- reactant complex of the gas-phase protolysis Ir(EtCp)(CO)2 + HCl → IrCl(CO)2 + EtCpH, singlet; EtCpH: 1-ethylcyclopentadiene: ωB97X-D3(BJ) Ir-C internuclear distance for the bond broken in going from reactants to products 2.24 angstrom, Ir-C Mayer bond order (bond broken by the reaction) 1.79, H-Cl internuclear distance for the bond broken in going from reactants to products 1.31 angstrom, H-Cl Mayer bond order (bond broken by the reaction) 0.86, iridium–chlorine distance for the bond that the reaction forms 3.72 angstrom, Mayer bond order of the Ir–Cl bond formed in the reaction 0.05